DFT results

Within DFT-r2SCAN, NiScPa2S5 (space group Cmc2_1) is found to have a mean atoms-in-molecules (AIM) basin volume for Ni of 11.8 Å³, a mean atoms-in-molecules (AIM) basin volume for Sc of 10.2 Å³, a mean atoms-in-molecules (AIM) basin volume for Pa of 19.3 Å³ and a mean atoms-in-molecules (AIM) basin volume for S of 21.5 Å³. ScHf5Co6 (space group Cmmm) was studied in DFT-r2SCAN, where its mean atoms-in-molecules (AIM) basin volume for Sc equals 10.5 Å³, its mean atoms-in-molecules (AIM) basin volume for Hf equals 14.2 Å³ and its mean atoms-in-molecules (AIM) basin volume for Co equals 18.1 Å³. Cs2KPuBr5 (space group Cmc21) was studied in r2SCAN+U, where its mean atoms-in-molecules (AIM) basin volume for Cs equals 40.5 Å³, its mean atoms-in-molecules (AIM) basin volume for K equals 22.5 Å³, its mean atoms-in-molecules (AIM) basin volume for Pu equals 26.3 Å³ and its mean atoms-in-molecules (AIM) basin volume for Br equals 45.6 Å³. V6FeCo (space group P4/mmm) was studied in DFT-r2SCAN, where its mean atoms-in-molecules (AIM) basin volume for V equals 11.5 Å³, its mean atoms-in-molecules (AIM) basin volume for Fe equals 15.3 Å³ and its mean atoms-in-molecules (AIM) basin volume for Co equals 15.4 Å³. Ni6In2N (space group P4/mmm) was studied in DFT-r2SCAN, where its mean atoms-in-molecules (AIM) basin volume for Ni equals 11.6 Å³, its mean atoms-in-molecules (AIM) basin volume for In equals 15.0 Å³ and its mean atoms-in-molecules (AIM) basin volume for N equals 7.9 Å³. CuAuSb3 (space group P-6c2) was studied in DFT-r2SCAN, where its mean atoms-in-molecules (AIM) basin volume for Cu equals 14.2 Å³, its mean atoms-in-molecules (AIM) basin volume for Au equals 21.9 Å³ and its mean atoms-in-molecules (AIM) basin volume for Sb equals 25.7 Å³. RbKMnBr4 (space group P21/m) was studied in r2SCAN+U+rVV10, where its mean atoms-in-molecules (AIM) basin volume for Rb equals 29.2 Å³, its mean atoms-in-molecules (AIM) basin volume for K equals 22.1 Å³, its mean atoms-in-molecules (AIM) basin volume for Mn equals 14.6 Å³ and its mean atoms-in-molecules (AIM) basin volume for Br equals 43.4 Å³. Within DFT-r2SCAN, Y4PdAg3 (space group P4/mmm) is found to have a mean atoms-in-molecules (AIM) basin volume for Y of 16.8 Å³, a mean atoms-in-molecules (AIM) basin volume for Pd of 28.9 Å³ and a mean atoms-in-molecules (AIM) basin volume for Ag of 29.9 Å³. Nd2(HPO3)3·H2O (space group P21/c) was studied in DFT-r2SCAN, where its mean atoms-in-molecules (AIM) basin volume for Nd equals 16.4 Å³, its mean atoms-in-molecules (AIM) basin volume for H equals 6.1 Å³, its mean atoms-in-molecules (AIM) basin volume for P equals 3.7 Å³ and its mean atoms-in-molecules (AIM) basin volume for O equals 16.3 Å³. Within DFT-r2SCAN, hexagonal LiBH4 (space group P63mc) is found to have a mean atoms-in-molecules (AIM) basin volume for Li of 3.9 Å³, a mean atoms-in-molecules (AIM) basin volume for B of 4.3 Å³ and a mean atoms-in-molecules (AIM) basin volume for H of 11.3 Å³. SrLaAuS3 (space group Cmcm) was studied in DFT-r2SCAN, where its mean atoms-in-molecules (AIM) basin volume for Sr equals 19.4 Å³, its mean atoms-in-molecules (AIM) basin volume for La equals 20.4 Å³, its mean atoms-in-molecules (AIM) basin volume for Au equals 22.8 Å³ and its mean atoms-in-molecules (AIM) basin volume for S equals 28.6 Å³. BaAg2IrBr8 (space group P-1) was studied in r2SCAN+rVV10, where its mean atoms-in-molecules (AIM) basin volume for Ag equals 20.2 Å³, its mean atoms-in-molecules (AIM) basin volume for Ba equals 27.7 Å³, its mean atoms-in-molecules (AIM) basin volume for Ir equals 16.0 Å³ and its mean atoms-in-molecules (AIM) basin volume for Br equals 31.9 Å³. TiV2Pd9 (space group P4/mmm) was studied in DFT-r2SCAN, where its mean atoms-in-molecules (AIM) basin volume for Ti equals 9.5 Å³, its mean atoms-in-molecules (AIM) basin volume for V equals 10.2 Å³ and its mean atoms-in-molecules (AIM) basin volume for Pd equals 16.2 Å³. In6Sn8S19 (space group P1) was studied in DFT-r2SCAN, where its mean atoms-in-molecules (AIM) basin volume for In equals 15.4 Å³, its mean atoms-in-molecules (AIM) basin volume for Sn equals 21.1 Å³ and its mean atoms-in-molecules (AIM) basin volume for S equals 26.5 Å³. La2Cu3AuAs4 (space group P-4m2) was studied in DFT-r2SCAN, where its mean atoms-in-molecules (AIM) basin volume for La equals 21.7 Å³, its mean atoms-in-molecules (AIM) basin volume for Cu equals 13.6 Å³, its mean atoms-in-molecules (AIM) basin volume for Au equals 21.9 Å³ and its mean atoms-in-molecules (AIM) basin volume for As equals 21.6 Å³. W2Cr3Fe (space group R-3m) was studied in DFT-r2SCAN, where its mean atoms-in-molecules (AIM) basin volume for W equals 16.6 Å³, its mean atoms-in-molecules (AIM) basin volume for Cr equals 10.7 Å³ and its mean atoms-in-molecules (AIM) basin volume for Fe equals 11.6 Å³. Within DFT-r2SCAN, CuMnSnS4 (space group Imma) is found to have a mean atoms-in-molecules (AIM) basin volume for Cu of 14.2 Å³, a mean atoms-in-molecules (AIM) basin volume for Mn of 10.3 Å³, a mean atoms-in-molecules (AIM) basin volume for Sn of 14.4 Å³ and a mean atoms-in-molecules (AIM) basin volume for S of 24.0 Å³. Within DFT-r2SCAN, MnRu3 (space group Pmmn) is found to have a mean atoms-in-molecules (AIM) basin volume for Mn of 9.9 Å³ and a mean atoms-in-molecules (AIM) basin volume for Ru of 14.6 Å³. Within DFT-r2SCAN, AgSn2GeSe4 (space group P2/m) is found to have a mean atoms-in-molecules (AIM) basin volume for Ag of 19.6 Å³, a mean atoms-in-molecules (AIM) basin volume for Sn of 21.7 Å³, a mean atoms-in-molecules (AIM) basin volume for Ge of 18.2 Å³ and a mean atoms-in-molecules (AIM) basin volume for Se of 27.4 Å³. Within r2SCAN+rVV10, Ca2GeSe4 (space group P2_1) is found to have a mean atoms-in-molecules (AIM) basin volume for Ca of 14.3 Å³, a mean atoms-in-molecules (AIM) basin volume for Ge of 14.6 Å³ and a mean atoms-in-molecules (AIM) basin volume for Se of 34.4 Å³. Ni5Cu6Zn (space group Cmmm) was studied in DFT-r2SCAN, where its mean atoms-in-molecules (AIM) basin volume for Ni equals 11.2 Å³, its mean atoms-in-molecules (AIM) basin volume for Cu equals 11.0 Å³ and its mean atoms-in-molecules (AIM) basin volume for Zn equals 10.9 Å³. Within r2SCAN+U+rVV10, Co2InBr8 (space group C2/m) is found to have a mean atoms-in-molecules (AIM) basin volume for Co of 13.5 Å³, a mean atoms-in-molecules (AIM) basin volume for In of 15.4 Å³ and a mean atoms-in-molecules (AIM) basin volume for Br of 35.2 Å³. Y2Rh3Ga (space group R-3m) was studied in DFT-r2SCAN, where its mean atoms-in-molecules (AIM) basin volume for Y equals 14.9 Å³, its mean atoms-in-molecules (AIM) basin volume for Rh equals 20.8 Å³ and its mean atoms-in-molecules (AIM) basin volume for Ga equals 14.2 Å³. Within DFT-r2SCAN, Ra2OsO5(OH) (space group Cm) is found to have a mean atoms-in-molecules (AIM) basin volume for Ra of 26.6 Å³, a mean atoms-in-molecules (AIM) basin volume for Os of 9.5 Å³, a mean atoms-in-molecules (AIM) basin volume for O of 14.9 Å³ and a mean atoms-in-molecules (AIM) basin volume for H of 2.7 Å³. Pr3MoO7 (space group P212121) was studied in r2SCAN+U, where its mean atoms-in-molecules (AIM) basin volume for Pr equals 17.2 Å³, its mean atoms-in-molecules (AIM) basin volume for Mo equals 9.5 Å³ and its mean atoms-in-molecules (AIM) basin volume for O equals 14.3 Å³. MgRuSn4 (space group I4/mcm) was studied in DFT-r2SCAN, where its mean atoms-in-molecules (AIM) basin volume for Mg equals 6.2 Å³, its mean atoms-in-molecules (AIM) basin volume for Ru equals 21.8 Å³ and its mean atoms-in-molecules (AIM) basin volume for Sn equals 25.4 Å³. NaTlSrCl6 (space group P-31c) was studied in r2SCAN+rVV10, where its mean atoms-in-molecules (AIM) basin volume for Na equals 9.7 Å³, its mean atoms-in-molecules (AIM) basin volume for Tl equals 17.6 Å³, its mean atoms-in-molecules (AIM) basin volume for Sr equals 19.0 Å³ and its mean atoms-in-molecules (AIM) basin volume for Cl equals 33.9 Å³. PuPb3 (space group Pm-3m) was studied in DFT-r2SCAN, where its mean atoms-in-molecules (AIM) basin volume for Pu equals 24.4 Å³ and its mean atoms-in-molecules (AIM) basin volume for Pb equals 30.2 Å³. Ba5GaBr5 (space group C2/m) was studied in r2SCAN+rVV10, where its mean atoms-in-molecules (AIM) basin volume for Ba equals 31.5 Å³, its mean atoms-in-molecules (AIM) basin volume for Ga equals 54.6 Å³ and its mean atoms-in-molecules (AIM) basin volume for Br equals 44.9 Å³. VNi2Pt2 (space group C2/m) was studied in DFT-r2SCAN, where its mean atoms-in-molecules (AIM) basin volume for V equals 9.0 Å³, its mean atoms-in-molecules (AIM) basin volume for Ni equals 10.8 Å³ and its mean atoms-in-molecules (AIM) basin volume for Pt equals 17.0 Å³. CsCl-type MgPd (space group Pm-3m) was studied in DFT-r2SCAN, where its mean atoms-in-molecules (AIM) basin volume for Mg equals 5.5 Å³ and its mean atoms-in-molecules (AIM) basin volume for Pd equals 25.9 Å³. Within r2SCAN+U, TlIn2NpBr6 (space group R3) is found to have a mean atoms-in-molecules (AIM) basin volume for Tl of 33.5 Å³, a mean atoms-in-molecules (AIM) basin volume for In of 34.1 Å³, a mean atoms-in-molecules (AIM) basin volume for Np of 22.6 Å³ and a mean atoms-in-molecules (AIM) basin volume for Br of 42.1 Å³.